Simulation summary

Within MACE-MPA-0 (machine-learned potential), Al replacing Sn (next to 3 Ge and 1 Si) in Sn2Ge7Si3 (space group No. 8) (1/6 substitution) is found to have a substitution energy of -0.09 eV.
H replacing O (next to 2 Zr) in ordered PbZr0.5Ti0.5O3 (space group No. 8) (1/18 substitution) was studied in AM05 (remark: doubtful: it includes the strain energy of another functional's geometry), where its substitution energy equals 4.74 eV.
Bi substituting for Te (site 6 of 7) in Mo3VSeTe7 (space group P3m1) (1 in 21) was studied in r²SCAN+rVV10, where its substitution energy equals 1.23 eV.
Within DFT (r2SCAN), Sb replacing S in Hg2ZnSTe2 (space group No. 119) (1/5 substitution) is found to have a substitution energy of 1.04 eV.
Fe replacing Zr (site 1 of 4) in Zr5Te6 (space group No. 164) (1/15 substitution) was studied in DFT (r2SCAN), where its substitution energy equals 2.94 eV.
Within hybrid DFT (HSE06), Cd replacing Zn (site 1 of 2) in CrZn6 (space group No. 139) (1/24 substitution) (remark: doubtful: it includes the strain energy of another functional's geometry) is found to have a substitution energy of 0.22 eV.
Within rVV10, S replacing Se (site 3 of 5) in ordered Hf0.4Zr0.6Se2 (space group No. 2) (1/20 substitution) is found to have a substitution energy of -0.60 eV.
Within BEEF-vdW, Na replacing Cu (site 2 of 2) in kesterite copper zinc tin sulphide (1/8 substitution) (remark: doubtful: it includes the strain energy of another functional's geometry) is found to have a substitution energy of -1.17 eV.
Within PET-OMat-S (machine-learned potential), Cd replacing Zn (site 1 of 3) in SrZn11 (space group No. 141) (1/22 substitution) is found to have a substitution energy of 0.02 eV.
Within DFT (PBEsol), Co replacing Pd in palladium ditelluride (space group No. 164) (1/9 substitution) is found to have a substitution energy of 0.41 eV.
Hf substituting for La in LaTa2N4 (space group Cmcm) (1 in 6) was studied in r²SCAN+SOC (remark: doubtful: it includes the strain energy of another functional's geometry), where its substitution energy equals 0.80 eV.
Within MACE-MPA-0 (machine-learned potential), Sb replacing Al (site 1 of 2) in rhombohedral tetraaluminium tricarbide (1/28 substitution) is found to have a substitution energy of 2.67 eV.